First-principles data

r2SCAN+U run on CuMnTeO₆ (#7) finished: absolute value of the spin moment μS at the Cu site (SOC included) = 0.77 Bohr magnetons, absolute value of the spin moment μS at the Mn site (SOC included) = 2.67 Bohr magnetons, total spin mag. moment incl. SO coupling = 2.00 μB per formula unit
DFT-r2SCAN run on CrCoIr₆ (#123) finished: absolute value of the spin moment μS at the Cr site (SOC included) = 2.32 Bohr magnetons, absolute value of the spin moment μS at the Co site (SOC included) = 2.03 Bohr magnetons, absolute value of the spin moment μS at the Ir site (SOC included) = 0.33 Bohr magnetons, total spin mag. moment incl. SO coupling = 1.51 μB per formula unit
DFT-r2SCAN run on Sc5CoPt2In2 (P4/mbm) finished: absolute value of the spin moment μS at the Co site (SOC included) = 1.23 Bohr magnetons
DFT-r2SCAN run on Pt₂CoGe (#69) finished: absolute value of the spin moment μS at the Co site (SOC included) = 1.70 Bohr magnetons
r2SCAN+rVV10 run on MnSnTe₄ (#10) finished: absolute value of the spin moment μS at the Mn site (SOC included) = 3.68 Bohr magnetons, absolute value of the spin moment μS at the Te site (SOC included) = 0.12 Bohr magnetons, total spin mag. moment incl. SO coupling = 3.06 μB per formula unit
DFT-r2SCAN run on Ba₂AcRhO₆ (#12) finished: absolute value of the spin moment μS at the Rh site (SOC included) = 0.96 Bohr magnetons, absolute value of the spin moment μS at the O site (SOC included) = 0.11 Bohr magnetons, total spin mag. moment incl. SO coupling = 1.98 μB per formula unit
r2SCAN+U run on KGaPu₂Cl₈ (#10) finished: absolute value of the spin moment μS at the Pu site (SOC included) = 4.53 Bohr magnetons
r2SCAN+rVV10 run on AgTi₄Te₈ (#216) finished: absolute value of the spin moment μS at the Ti site (SOC included) = 0.34 Bohr magnetons
DFT-r2SCAN run on Pa₃Cu₂Si₄ (#12) finished: absolute value of the spin moment μS at the Pa site (SOC included) = 0.00 Bohr magnetons, total spin mag. moment incl. SO coupling = 0.00 μB per formula unit
r2SCAN+rVV10 run on Tl₃Y₃PaS₈ (#166) finished: absolute value of the spin moment μS at the Pa site (SOC included) = 0.80 Bohr magnetons
r2SCAN+U run on Pb₂MnAlO₂(BO₃)₂ (#14) finished: absolute value of the spin moment μS at the Mn site (SOC included) = 3.30 Bohr magnetons, total spin mag. moment incl. SO coupling = 4.00 μB per formula unit
DFT-r2SCAN run on UAs2 (P4/nmm) finished: absolute value of the spin moment μS at the U site (SOC included) = 1.69 Bohr magnetons
r2SCAN+rVV10 run on MnSn₅Se₆ (#12) finished: absolute value of the spin moment μS at the Mn site (SOC included) = 4.41 Bohr magnetons
r2SCAN+U run on Na3Cr3SnO8 (R-3m) finished: absolute value of the spin moment μS at the Cr site (SOC included) = 2.49 Bohr magnetons
r2SCAN+U run on Ba₂SrCu₂HgO₆ (#123) finished: absolute value of the spin moment μS at the Cu site (SOC included) = 0.55 Bohr magnetons
DFT-r2SCAN run on BaPtRuO₆ (#149) finished: absolute value of the spin moment μS at the Ru site (SOC included) = 1.17 Bohr magnetons, total spin mag. moment incl. SO coupling = 2.02 μB per formula unit
DFT-r2SCAN run on Ni₈Ir (#139) finished: absolute value of the spin moment μS at the Ni site (SOC included) = 0.86 Bohr magnetons, absolute value of the spin moment μS at the Ir site (SOC included) = 0.88 Bohr magnetons, total spin mag. moment incl. SO coupling = 7.24 μB per formula unit
r2SCAN+rVV10 run on AcPuN₂I (#11) finished: absolute value of the spin moment μS at the Pu site (SOC included) = 3.31 Bohr magnetons
r2SCAN+rVV10 run on Na₂NpCl₅ (#63) finished: absolute value of the spin moment μS at the Np site (SOC included) = 3.52 Bohr magnetons, total spin mag. moment incl. SO coupling = 3.88 μB per formula unit
r2SCAN+U run on Na5PuO6 (C2/m) finished: absolute value of the spin moment μS at the Pu site (SOC included) = 1.16 Bohr magnetons, total spin mag. moment incl. SO coupling = 0.97 μB per formula unit
DFT-r2SCAN run on Pd₃Au (#59) finished: absolute value of the spin moment μS at the Pd site (SOC included) = 0.24 Bohr magnetons, total spin mag. moment incl. SO coupling = 0.73 μB per formula unit
r2SCAN+rVV10 run on C₆H₁₆Br₆N₄O₄Re (#2) finished: absolute value of the spin moment μS at the Re site (SOC included) = 1.93 Bohr magnetons, total spin mag. moment incl. SO coupling = 2.94 μB per formula unit
r2SCAN+rVV10 run on Tl2PaSb2S6 (C2/m) finished: absolute value of the spin moment μS at the Pa site (SOC included) = 0.81 Bohr magnetons, total spin mag. moment incl. SO coupling = 0.92 μB per formula unit
r2SCAN+rVV10 run on C18H8Cl2CuI2N2O2 (P21/c) finished: absolute value of the spin moment μS at the Cu site (SOC included) = 0.65 Bohr magnetons, total spin mag. moment incl. SO coupling = 1.00 μB per formula unit
DFT-r2SCAN run on Ac2CuSnO6 (C2/m) finished: absolute value of the spin moment μS at the Cu site (SOC included) = 0.67 Bohr magnetons
r2SCAN+rVV10 run on BaAgAmSe₃ (#63) finished: absolute value of the spin moment μS at the Am site (SOC included) = 5.81 Bohr magnetons, total spin mag. moment incl. SO coupling = 5.86 μB per formula unit
DFT-r2SCAN run on TiVPtZn (#216) finished: absolute value of the spin moment μS at the Ti site (SOC included) = 0.27 Bohr magnetons, absolute value of the spin moment μS at the V site (SOC included) = 2.28 Bohr magnetons, total spin mag. moment incl. SO coupling = 3.00 μB per formula unit
DFT-r2SCAN run on MnNi9Sb2 (P4/mmm) finished: absolute value of the spin moment μS at the Mn site (SOC included) = 3.67 Bohr magnetons, total spin mag. moment incl. SO coupling = 6.28 μB per formula unit
r2SCAN+rVV10 run on Yb₄Bi₃ (#220) finished: absolute value of the spin moment μS at the Yb site (SOC included) = 0.12 Bohr magnetons, total spin mag. moment incl. SO coupling = 0.47 μB per formula unit
r2SCAN+rVV10 run on Tl₂CeP₂S₇ (#14) finished: absolute value of the spin moment μS at the Ce site (SOC included) = 0.97 Bohr magnetons, total spin mag. moment incl. SO coupling = 0.99 μB per formula unit
DFT-r2SCAN run on Fe₃Sn₂S₂ (#166) finished: absolute value of the spin moment μS at the Fe site (SOC included) = 2.54 Bohr magnetons, total spin mag. moment incl. SO coupling = 7.30 μB per formula unit
DFT-r2SCAN run on Hf₂MnSi₂ (#127) finished: absolute value of the spin moment μS at the Mn site (SOC included) = 3.17 Bohr magnetons, total spin mag. moment incl. SO coupling = 2.60 μB per formula unit